| crystal | space group | theory | ΔHf [eV atom⁻¹] |
|---|---|---|---|
| Hg2Zn2P2BrCl | P3m1, no. 156 | GGA-PBEsol | -0.29 |